Simulation summary

Within r2SCAN, Cu2InF6 (Pnnm) is found to have a gap slope with pressure of -0.9 meV/GPa, a calculated gap slope with log volume of 0.03 eV, a calculated least direct gap slope with log volume of 0.29 eV, a log moment slope with log volume of 0.05 and a hydrostatic bulk modulus of 29.1 GPa.
Within r2SCAN, CrYS3 (Pnma) is found to have a gap slope with pressure of 12.6 meV/GPa, a calculated gap slope with log volume of -1.13 eV, a calculated least direct gap slope with log volume of -1.13 eV, a log moment slope with log volume of 0.35 and a hydrostatic bulk modulus of 89.6 GPa.
Within r2SCAN, Mg2InSbO6 (R3) is found to have a gap slope with pressure of 43.3 meV/GPa, a calculated gap slope with log volume of -7.20 eV, a calculated least direct gap slope with log volume of -7.25 eV and a hydrostatic bulk modulus of 166 GPa.
Within r2SCAN, CuCaF4 (I4/mcm) is found to have a gap slope with pressure of -1.1 meV/GPa, a calculated gap slope with log volume of 0.10 eV, a calculated least direct gap slope with log volume of 0.03 eV, a log moment slope with log volume of 0.05 and a hydrostatic bulk modulus of 86.8 GPa.
Within r2SCAN, Zn2AsO5H (P-1) is found to have a gap slope with pressure of 0.5 meV/GPa, a calculated gap slope with log volume of -0.03 eV, a calculated least direct gap slope with log volume of -0.14 eV and a hydrostatic bulk modulus of 60.5 GPa.
Within r2SCAN+rVV10, TiLa3Se6 (Cmc21) is found to have a gap slope with pressure of -1.3 meV/GPa, a calculated gap slope with log volume of 0.07 eV, a calculated least direct gap slope with log volume of 0.97 eV, a log moment slope with log volume of 0.18 and a hydrostatic bulk modulus of 51.7 GPa.
Within r2SCAN+rVV10, Ag2BaTe2 (Pnma) is found to have a gap slope with pressure of 14.3 meV/GPa, a calculated gap slope with log volume of -0.66 eV, a calculated least direct gap slope with log volume of -0.66 eV and a hydrostatic bulk modulus of 46.0 GPa.
GaMgAgTe3 (Cm) was studied in r2SCAN+rVV10, where its gap slope with pressure equals 53.1 meV/GPa, its calculated gap slope with log volume equals -2.35 eV, its calculated least direct gap slope with log volume equals -2.42 eV and its hydrostatic bulk modulus equals 44.3 GPa.